| Compound | Space group | Theory | Remark | Result |
|---|---|---|---|---|
| Sc6PdIn5 | Cmmm | r²SCAN | - | bare plasma frequency ωpl 3.07 eV; square root of the mean-square Fermi velocity 3.48 ×10⁵ m/s; ρ·λ 20.4 ×10⁻¹⁶ Ω m²; minimum plasma frequency 2.95 eV; maximum plasma energy ħω_p 3.20 eV; ρλ product along the best axis 19.2 ×10⁻¹⁶ Ω m² |
| C14H10N2O4W | C2/c | r2SCAN+rVV10 | - | average N Bader charge -1.36 e; average H Bader charge 0.08 e; average W Bader charge 1.70 e; average C Bader charge 0.36 e; average O Bader charge -1.23 e |
| C20H22Mo2N2O8 | P-1 | r2SCAN+rVV10 | - | second-order elastic constant C24 -3.2 GPa; second-order elastic constant C25 -7.7 GPa; second-order elastic constant C26 2.6 GPa; second-order elastic constant C34 -4.7 GPa; second-order elastic constant C35 1.1 GPa; second-order elastic constant C36 5.0 GPa |
| wurtz-kesterite Li2ZnSnSe4 | - | r²SCAN | - | second-order elastic constant C11 67.8 GPa; second-order elastic constant C12 20.1 GPa; second-order elastic constant C13 20.3 GPa; second-order elastic constant C22 60.0 GPa; second-order elastic constant C23 27.6 GPa; second-order elastic constant C33 51.2 GPa |
| LiCaInN2 | P21/c | r2SCAN shifted to the HSE06 gap | - | calculated E_onset − Eg 0.06 eV; direct-transition absorption onset at α = 10 × 10⁴ cm⁻¹ 2.97 eV; direct absorption coefficient at 589 nm 0.70 per μm; ideal solar cell efficiency for a 0.5 μm thick absorber with direct absorption only 19.8 % |
| Y2CoNi3Si4 | P-4m2 | r²SCAN | - | slope of ln(magnetic moment) vs. ln(volume) 2.36; incompressibility K 147 GPa |
| MgCuGa2 | Cmcm | r²SCAN | metallic, and in good metals electrons carry most of the heat | bulk-to-shear modulus ratio 1.86; longitudinal speed of sound 4.95 km s⁻¹; shear-wave speed cs 2.77 km s⁻¹; mean acoustic wave velocity 3.08 km s⁻¹; Debye temperature θD 365 K; κ_min 0.92 W/(m K) |
| Cs2PtSe2 | Immm | r2SCAN+rVV10 shifted to the HSE06 gap | - | calculated E_onset − Eg 0.64 eV; direct-transition absorption onset at α = 10 × 10⁴ cm⁻¹ 3.23 eV; direct absorption coefficient at 589 nm 0.00 per μm; ideal solar cell efficiency for a 0.5 μm thick absorber with direct absorption only 7.4 % |
| Li2PbThBr8 | P-1 | r2SCAN+rVV10 | - | average QTAIM atomic volume of Li 3.9 Å³; average QTAIM atomic volume of Pb 25.4 Å³; average QTAIM atomic volume of Th 21.3 Å³; average QTAIM atomic volume of Br 41.4 Å³ |
| RbBr2Cl | R3m | r2SCAN+rVV10 shifted to the HSE06 gap | - | long-wavelength index of refraction 1.99; high-frequency relative permittivity 3.98; refractive index at a wavelength of 589 nm 2.10; optical anisotropy Δn in the long-wavelength limit 0.914; birefringence at 589 nm 1.107; direct-transition absorption onset at α = 1 × 10⁴ cm⁻¹ 3.50 eV |
| ZrIrP | Pnma | r²SCAN | metallic, and in good metals electrons carry most of the heat | bulk-to-shear modulus ratio 2.12; longitudinal speed of sound 5.78 km s⁻¹; shear-wave speed cs 3.11 km s⁻¹; mean acoustic wave velocity 3.47 km s⁻¹; Debye temperature θD 416 K; κ_min 1.1 W/(m K) |
| Zr3SbSe8 | R-3m | r2SCAN+rVV10 | - | volume 26.7 Å³/atom |
| HfZrAs | P-62m | r²SCAN | - | heat of formation -0.95 eV per atom |
| CuNiO2 | C2/m | r2SCAN+U | - | electron band mass 2.90 m_e |
| BiTiS2 | R-3m | r²SCAN | - | shear modulus of elasticity 24.3 GPa; Young's modulus E 65.6 GPa; Poisson coefficient 0.35; mass density 6.07 g/cm^3; incompressibility K 72.7 GPa; universal anisotropic index 6.8 |
| Ba2MnZrTe5 | Cmc21 | r2SCAN+rVV10 | - | DOS effective mass md* of the conduction band 0.92 m_e; Nc at 300 K 2.2e+19 cm^-3; spacing of the two lowest conduction bands in the spin channel of the CBM 0.11 eV; valence-band hole effective mass 1.2 m_e; hole density-of-states effective mass 1.4 m_e; effective valence band density of states (300 K) 4.2e+19 cm^-3 |